DFT results

Ta (Im-3m) by HSE06 => density of states within about 0.4 eV of the Fermi level 1.099 states/eV per atom
YMn2O6 (P-31m) by PBEsol => density of states within about 0.4 eV of the Fermi level 0.417 states/eV per atom, spin polarisation near the Fermi level 99.93 %, largest spin moment on one atom 2.192 μB